Simulation summary

HSE06 gives the (110) facet of monoclinic Mg2Sc2MnS6 in C2/m (5.2 Å thin film) a calculated band gap of 2.40 eV.
PBEsol predicts that the (100) facet of tetragonal ordered In0.2Al0.8N in I-4 (14.2 Å thin film) has an electron affinity of 5.02 eV.
r2SCAN gives the (100) surface of Fe2Co2Al7 in C2/m (8.9 Å film) (remark: doubtful) a spin polarisation near the Fermi level of -16.37 %.
PBEsol predicts that the (001) facet of tetragonal RuPt2 in I4/mmm (17.5 Å thin film) has a calculated band gap of 0.00 eV.
HSE06 predicts that the (001) facet of orthorhombic MnAu2Sn6 in Immm (14.3 Å thin film) (remark: doubtful) has a density of states within about 0.2 eV of the Fermi level of 0.390 states/eV per atom.
PBEsol gives rhombohedral Os5Ru4As6 in R3 an energy of formation of 0.23 eV/atom.
PBEsol gives the (001) facet of monoclinic Ta3Nb8 in C2/m (12.4 Å thin film) a work function of 3.89 eV.
HSE06 predicts that a sheet of In2PbF4 in I4/mmm (4 layers) has a calculated band gap of 1.40 eV.
vdW-DF2 gives the (11-20) facet of rhombohedral BeHgZn2S4 in R3m (7.5 Å thin film) (remark: doubtful: it includes the strain energy of another functional's geometry) a surface energy of 0.24 J/m2.
r2SCAN+D3(BJ)-ATM predicts that neutral Y on the Bi site (YBi) in half-Heusler YPdBi in F-43m (24-atom supercell) has a calculated gap between filled and empty levels of 0.000 eV.
PBEsol predicts that cubic Ti6SnPb in F4_132 has a density of states within about 0.4 eV of the Fermi level of 1.406 states/eV per atom.
HSE12 predicts that tetragonal Hf5Te4 in I4/m has a density of states within about 0.4 eV of the Fermi level of 0.439 states/eV per atom.
MS-PBEl predicts that the (101) facet of tetragonal Ti3Pd4 in I4/mmm (9.6 Å thin film) has a work function of 3.98 eV.
MACE-MPA-0 (machine-learned potential) predicts that rhombohedral Sc4TlIn3Se8 in R-3m has a shear modulus (Hill average) of 24.23 GPa, a Young's modulus (Hill average) of 59.37 GPa, an elastic constant C11 of 72.46 GPa, an elastic constant C12 of 13.68 GPa, an elastic constant C13 of 20.25 GPa and an elastic constant C33 of 71.16 GPa.
PET-OMat-S (machine-learned potential) gives CuAg3Cd2Sn2Se8 in C2 an energy of formation of -0.35 eV/atom.
PET-OMAD-S (machine-learned potential) predicts that hexagonal SrPt2Si in P6_222 has a shear modulus (Hill average) of 43.88 GPa, a Young's modulus (Hill average) of 117.9 GPa, an elastic constant C11 of 176.7 GPa, an elastic constant C12 of 95.65 GPa, an elastic constant C13 of 102.0 GPa and an elastic constant C33 of 177.6 GPa.
HISS+SOC predicts that the (110) facet of cubic TiIrZn2 in F-43m (6.5 Å thin film) has a calculated band gap of 0.00 eV.
r2SCAN gives Mo substituting for Ta in TaNbAl2 in P4/mmm (1 in 8) a lattice constant a of 3.979 Å, a lattice constant c of 4.174 Å, a mean distance from the doped site to its 12 nearest neighbours of 2.841 Å and a change in volume per atom of -0.539 %.
r2SCAN+SOC gives C substituting for P in HfFeP in Pnma (1 in 8) a density of states within about 0.4 eV of the Fermi level of 0.623 states/eV per atom.
AM05 predicts that substitutional Pb on the Mg site (PbMg) in orthorhombic MgSiO3 perovskite (1 of 8 replaced) (remark: doubtful: it includes the strain energy of another functional's geometry) has a substitution energy of 6.40 eV.
MS2 predicts that substitutional Sn on the Si site (SnSi) (site 2 of 7) in triclinic ordered Ge3.5Si3.5C in P1 (1 of 14 replaced) has a calculated gap between filled and empty levels of 0.000 eV.
PBEsol predicts that neutral O in an interstitial position (O_i) in monoclinic ordered Hf3.5Zr0.5N3 in Pm (28-atom supercell) has a density of states within about 0.4 eV of the Fermi level of 0.334 states/eV per atom.
r2SCAN gives substitutional P on the S site (PS) in rhombohedral Cd4HgSTe4 in R3m (1 of 4 replaced) a lattice constant a of 4.524 Å, a lattice constant c of 56.09 Å, a mean distance from the doped site to its 4 nearest neighbours of 2.548 Å and a change in volume per atom of -0.216 %.
PBEsol predicts that orthorhombic Ti5Si in Cmmm (remark: doubtful: it relaxed to a cell whose proportions differ from the given one's by over 8%) has a volume of 15.6 Å³/atom.